DFT results

bare (110)-oriented RuAl surface, ordered monolayer of the thiol C6H5F9S (R-SH → RS* + ½ H2, R = 1H,1H,2H,2H-perfluorohexyl), coverage 2.66 molecules nm⁻², 1 per surface cell / rev-vdW-DF2 (remark: this kind of calculation missed its lab check; r2SCAN+rVV10's magnetism here may be an artefact; such changes were mostly too negative) / ΔΦ 0.09 eV